Formula; Symmetry; Case; Functional; Net spin on all the Cd atoms [electrons]; Net spin on all the Ga atoms [electrons]; Net spin on all the N atoms [electrons]
wurtzite gallium mononitride; No. 186; complex formed by a Cd dopant on a Ga site and a Cd dopant on a Ga site, charge +1, spin 3/2, about C1 symmetry; hybrid DFT (HSE06); 0.13; -0.08; 2.95